Formula; Space group; System; Theory; Remark; Calculated bandgap energy [eV]
ordered MoReS0.5Se3.5; Cm, No. 8; +1.6% uniaxial strain along [001]; r2SCAN+D3(BJ); -; 0.00
AlIr2Pt3; Cmmm, No. 65; -; SG4; -; 0.00
Nb5WCo4; P4/mmm; +1.5% uniaxial strain along [001]; HISS; -; 0.00
NbHfSrNaO6; F-43m, No. 216; -; HSE; -; 4.00
ordered Cd0.625Mg0.375S0.875Te0.125; Cm, No. 8; -; HSE; -; 2.38
SnHf4C3; P6_3/mmc, No. 194; -; r²SCAN; -; 0.00
V2Ti2CN3; Cmmm, No. 65; -; TPSS; -; 0.00
CoSr2AsO6; I4/m, No. 87; -; GGA-PBEsol; not the ground state; 0.00
Ga2In4Te3Se3; P3m1, No. 156; +1.2% biaxial strain in the (0001) plane; rev-vdW-DF2; -; 0.00
C8H6F3NO; P-1, No. 2; at 3 GPa; rVV10; -; 3.02
Zr3Hf3S2Se10; Cm, No. 8; -; r2SCAN+D3(BJ); -; 0.77
MgLa2Zn3; P4/mmm; +3% shear strain between [110] and [001]; AM05; -; 0.00
HgLi2GeTe2S2; C2, No. 5; -; DFT-LDA; -; 1.05
Fe3Re13; Amm2, No. 38; on the lattice of Mn13Fe3; PBEsol+DMFT; -; 0.00
ordered NbPtS3Te0.5Se0.5; Cm, No. 8; -; HSE; -; 0.00
SnCr2CuO6; R3, No. 146; -; GGA-PBEsol; -; 0.00
Mo3TiS2Se4Te2; P3m1, No. 156; -; r2SCAN+D3(BJ); -; 0.00
Al4Ir2Fe; P4/mmm, No. 123; -; BLYP; -; 0.00
LiNaGeTeO6; R3, No. 146; -; HSE; -; 5.20
BeCu2GeS4; I-4; -; WC; -; 1.14
In3MgBa; I-4m2, No. 119; -; HSEsol; -; 0.00
W3Si2; P4/mbm; +2% biaxial strain in the (001) plane, other dimensions held; HISS+SOC; -; 0.00
InB3N3Sb; Cm, No. 8; -; HSE; doubtful: it relaxed to a cell whose proportions differ from the given one's by over 8%; 0.00
Pd3Mo; Pm-3m, No. 221; -; HSE; -; 0.00